[B3LYP-D4/C-PCM] first intermediate in the aqueous cleavage of the Hf-O bond of Hf(OH)3-OY(OH)2(H2O) (a cluster model of doped or mixed HfO2) by HF with H3O⁺, 3 further explicit waters, etchant at 1 mol/L, its parts already together, a path on which the metal first binds the new group; at this point: with the bond whole and a new group other than water on the metal: distance between the central Hf and the leaving O = 2.156 angstrom, new Hf–F bond length = 2.023 angstrom, angle between the newly bound group and the leaving group at the reaction center = 88 degrees
[B3LYP-D4/C-PCM] second transition state in the aqueous cleavage of the Hf-O bond of Hf(OH)3-OTi(OH)3 (a cluster model of doped or mixed HfO2) by F⁻, 3 further explicit waters, etchant at 1 mol/L, a path on which the metal first binds the new group; at this point: H transfer: distance between the central Hf and the leaving O = 2.143 angstrom, imag. freq. (abs. value) = 424 cm-1
[ωB97X-D3(BJ)] gas-phase reaction Hf(CH3O)3Cp + SiH(NH2)3 → HfH(CH3O)2Cp + Si(NH2)3(OCH3), second reactant: a molecular model of a hydride on nitride; surface modeled: silicon nitride: length of the reacting Hf–O bond in the first reactant = 1.94 angstrom, MBO of the reacting Hf–O bond in reactant 1 = 1.02, Hirshfeld partial charge on the Hf atom of the first reactant = 0.73 e, r(Si-H) for the reacting bond of reactant 2 = 1.49 angstrom, Mayer's bond order for the reacting silicon-hydrogen bond in the second-listed reactant = 0.95, Hirshfeld partial charge on the Si atom of the second reactant = 0.42 e
[ωB97X-D3(BJ)] saddle point for the gas-phase Hf(CH3O)4 + Si2H6 → Hf(CH3O)3(SiH3) + SiH3OCH3 silylation reaction, via the spin-singlet route: interatomic distance R(Hf-O) of the cleaving bond = 2.23 angstrom, Hf-O Mayer bond order (breaking bond) = 0.38, breaking Si–Si bond length = 2.58 angstrom, Mayer BO (Si-Si, breaking) = 0.65, Hf-Si distance (forming bond) = 2.82 angstrom, BO_Mayer(Hf–Si) of the forming bond = 0.36
[ωB97X-D3(BJ)] transition state of the gas-phase reaction Hf(CH3O)(MeCp)2(CH3) + SiH3OH → Hf(OSiH3)(MeCp)2(CH3) + CH3OH, singlet path; second reactant: a molecular model of a lone silanol, in its smallest model; surface modeled: silica: interatomic distance R(Hf-O) of the cleaving bond = 2.15 angstrom, Hf-O Mayer bond order (breaking bond) = 0.64, interatomic distance R(H-O) of the cleaving bond = 1.14 angstrom, H-O Mayer bond order (breaking bond) = 0.51, Hf-O distance (forming bond) = 2.40 angstrom, BO_Mayer(Hf–O) of the forming bond = 0.44
[B3LYP-D4/C-PCM] transition state in the aqueous cleavage of the Hf-O bond of Hf(OH)3-OAl(OH)2(H2O) (a cluster model of doped or mixed HfO2) by OH⁻, 3 further explicit waters, etchant at 1 mol/L, hydrolysis; at this point: Hf-O breaks: distance between the central Hf and the leaving O = 3.091 angstrom, imag. freq. (abs. value) = 113 cm-1
[B3LYP-D4/C-PCM] second intermediate in the aqueous cleavage of the Hf-O bond of Hf(OH)3-OHf(OH)3 (a cluster model of HfO2) by H2O2 (keeping its O-O bond), 3 further explicit waters, etchant at 1 mol/L, a path on which the metal first binds the new group; at this point: with the bond whole and a new group other than water on the metal: distance between the central Hf and the leaving O = 2.170 angstrom
[B3LYP-D4/C-PCM] first intermediate in the aqueous cleavage of the Hf-O bond of Hf(OH)3-OAl(OH)2(H2O) (a cluster model of doped or mixed HfO2) by H2O2 (keeping its O-O bond), 3 further explicit waters, etchant at 1 mol/L, a path on which the metal first binds the new group; at this point: with the bond whole and a new group other than water on the metal: distance between the central Hf and the leaving O = 2.212 angstrom
[ωB97X-D3(BJ)] gas-phase reaction Hf(MeCp)2(CH3)2 + HOSiH2OSiH2OH → Hf(OSiH2OSiH2OH)(MeCp)(CH3)2 + MeCpH, second reactant: a molecular model of a pair of neighbouring silanols; surface modeled: silica; MeCpH: 1-methylcyclopentadiene (remark: the new group bends back onto the metal, which a surface may not allow): distance between the newly bonded Hf and O atoms in the first product = 2.00 angstrom, Mayer bond order of the first product's new hafnium–oxygen bond = 0.87, distance between the newly bonded H and O atoms in the first product = 0.97 angstrom, Mayer bond order of the first product's new hydrogen–oxygen bond = 0.89, partial atomic charge (Hirshfeld) on Hf in product 1 = 0.64 e
[ωB97X-D3(BJ)] the gas-phase ligand exchange Hf(CH3O)4 + BH3 → HfH(CH3O)3 + BH2OCH3: length of the reacting Hf–O bond in the first reactant = 1.93 angstrom, MBO of the reacting Hf–O bond in reactant 1 = 0.98, Hirshfeld partial charge on the Hf atom of the first reactant = 0.88 e, r(B-H) for the reacting bond of reactant 2 = 1.20 angstrom, Mayer's bond order for the reacting boron-hydrogen bond in the second-listed reactant = 0.98, Hirshfeld partial charge on the B atom of the second reactant = 0.18 e
[B3LYP-D4/C-PCM] transition state in the aqueous cleavage of the Hf-O bond of Hf(OH)3-OAl(OH)2(H2O) (a cluster model of doped or mixed HfO2) by acid hydrolysis with H3O⁺, 3 further explicit waters, etchant at 1 mol/L, hydrolysis; at this point: Hf-O breaks: distance between the central Hf and the leaving O = 2.951 angstrom, imag. freq. (abs. value) = 112 cm-1
[ωB97X-D3(BJ)] transition state of the gas-phase reaction Hf(CH3O)3Cp + Si(OH)(CH3)(OSiH3)2 → Hf(OSi(CH3)(OSiH3)2)(CH3O)2Cp + CH3OH, singlet path; second reactant: a molecular model of a silanol beside a methyl; surface modeled: a low-k organosilicate: interatomic distance R(Hf-O) of the cleaving bond = 2.15 angstrom, Hf-O Mayer bond order (breaking bond) = 0.62, interatomic distance R(H-O) of the cleaving bond = 1.15 angstrom, H-O Mayer bond order (breaking bond) = 0.51, Hf-O distance (forming bond) = 2.23 angstrom, BO_Mayer(Hf–O) of the forming bond = 0.51
[ωB97X-D3(BJ)] gas-phase reaction HfCpCl3 + Si(OH)(NH2)3 → Hf(OSi(NH2)3)CpCl2 + HCl, second reactant: a molecular model of a silanol on nitride; surface modeled: silicon nitride: distance between the newly bonded Hf and O atoms in the first product = 1.92 angstrom, Mayer bond order of the first product's new hafnium–oxygen bond = 1.09, partial atomic charge (Hirshfeld) on Hf in product 1 = 0.64 e, length of the newly formed H–Cl bond in the second product = 1.28 angstrom, Mayer bond order of the new H-Cl bond in the second product = 0.99
[ωB97X-D3(BJ)] gas-phase reaction Hf(CH3O)3Cp + HOSiH2OSiH2OH → Hf(OSiH2OSiH2OH)(CH3O)2Cp + CH3OH, second reactant: a molecular model of a pair of neighbouring silanols; surface modeled: silica: length of the reacting Hf–O bond in the first reactant = 1.94 angstrom, MBO of the reacting Hf–O bond in reactant 1 = 1.02, Hirshfeld partial charge on the Hf atom of the first reactant = 0.73 e, r(H-O) for the reacting bond of reactant 2 = 0.97 angstrom, Mayer's bond order for the reacting hydrogen-oxygen bond in the second-listed reactant = 0.93
[ωB97X-D3(BJ)] gas-phase reaction Hf(MeCp)2(CH3)2 + Si(OH)(NH2)3 → Hf(OSi(NH2)3)(MeCp)(CH3)2 + MeCpH, second reactant: a molecular model of a silanol on nitride; surface modeled: silicon nitride; MeCpH: 1-methylcyclopentadiene: distance between the newly bonded Hf and O atoms in the first product = 1.95 angstrom, Mayer bond order of the first product's new hafnium–oxygen bond = 1.00, partial atomic charge (Hirshfeld) on Hf in product 1 = 0.68 e, length of the newly formed H–C bond in the second product = 1.11 angstrom, Mayer bond order of the new H-C bond in the second product = 0.92
[ωB97X-D3(BJ)] transition state of the gas-phase reaction Hf(CH3)2Cp2 + HOSiH2OSiH2OH → Hf(OSiH2OSiH2OH)(CH3)Cp2 + CH4, singlet path; path: proton relay through the neighboring OH; second reactant: a molecular model of a pair of neighbouring silanols; surface modeled: silica: Hf-O distance (forming bond) = 2.38 angstrom, BO_Mayer(Hf–O) of the forming bond = 0.37, H-C distance (forming bond) = 2.37 angstrom, BO_Mayer(H–C) of the forming bond = 0.05, H-O distance (forming bond) = 3.21 angstrom, BO_Mayer(H–O) of the forming bond = 0.00